Computed values

Crystal & Space group & System & Functional & Electronic density of states near the Fermi level (within about 0.2 eV) [states/eV per atom] & Fermi-surface average of v_F [10⁵ m/s] \\
\hline
Pd1 Zr1 & Pm-3m & in the TiPd lattice & optB88-vdW & 1.071 & 5.496 \\